Calculated properties

Formula & Space group & Case & Method & Remark & Result \\
\hline
monoclinic HfO2 & P21/c & Lu on Hf's site next to interstitial Cu, in its lowest form at each charge & r2SCAN & not checked against measurements & lowest principal elastic dipole moment at charge 0 (positive sign: defect expands the lattice) 10.2 eV; middle principal value of the elastic dipole tensor P$_{ij}$ at q = 0 (positive = expands the crystal) 13.9 eV; highest principal component of the elastic dipole tensor, P$_{max}$ (charge state 0, positive for expansion of the host) 18.1 eV \\
alpha-aluminum oxide & - & C$_\text{O}$–Ge$_\text{Al}$ center, minimum-energy configuration at every charge state & DD-r²SCAN & the supercell may bias an open shell's anisotropy; not checked against measurements & min eig(P$_{ij}$), elastic dipole tensor, q = +1, E$_F$ − E$_{VBM}$ = 0 (positive for expansion) 6.0 eV; P$_2$ (principal elastic dipole components ordered P$_1$ ≤ P$_2$ ≤ P$_3$, positive = expansive), q = +1, E$_F$ = E$_{VBM}$ 8.3 eV; P$_1$ in the +1 charge state for E$_F$ = E$_v$ (elastic dipole principal values ordered P$_1$ ≥ P$_2$ ≥ P$_3$, positive for dilatation of the crystal) 19.1 eV \\